Crystal	Symmetry	Functional	Computed band gap [eV]
monoclinic LaBrI<sub>2</sub>	P2<sub>1</sub>/m	HSE06	3.44